Calculated properties

GGA-PBEsol predicts that a neutral cesium-on-rubidium antisite in CsRbGeF6 (space group F-43m) (pure-element reservoirs, 36-atom supercell) (remark: doubtful: it includes the strain energy of another functional's geometry) has a formation energy of -0.31 eV. r2SCAN+D3(BJ) predicts that Sb4SeTe5 (space group C2/m) has a formation energy of -0.16 eV/atom. GGA-PBEsol predicts that RhCo (space group P-6m2) has a bulk modulus of 243 GPa. RPBE gives ordered Si0.5Ge0.5O2 (space group C2221) an energy of mixing from SiO2 and GeO2 in the P41212 structure of 16.15 meV/atom. rev-vdW-DF2 gives HfBr4 (space group P2/c) (remark: doubtful) a hole mass (harmonic mean over directions) of 1.117 m_e. GGA-PBE gives O substituting for N (site 2 of 2) in La2Hf3CN4 (space group R-3m) (25% O) a density of states within about 0.4 eV of the Fermi level of 0.255 states/eV per atom. AM05 predicts that the (010) surface of BaSnS2 (space group P21/c) (5.9 Å film) has an ionization potential of 3.58 eV. HSE06@PBE gives Sn4Ge2HfSiO16 (space group Fmmm) a calculated widest gap near the Fermi level of 2.813 eV and a calculated gap between filled and empty levels of 2.813 eV. PBE+D3(BJ) predicts that NaLi5CdBr8 (space group Immm) (remark: doubtful: it includes the strain energy of another functional's geometry) has a formation energy of -1.61 eV/atom. GGA-PBEsol predicts that the (110) surface of HfTa2C3 (space group I4/mmm) (4.5 Å thin film) has a surface energy of 2.06 J/m2. GGA-PBEsol predicts that the (100) surface of HfTiGe2Si2 (space group C2) (4.3 Å thin film) has a surface energy of 1.58 J/m2. GGA-PBE predicts that the (111) surface of cubic Ag2O (space group Pn-3m) (8.3 Å film) has an electron affinity of 4.63 eV.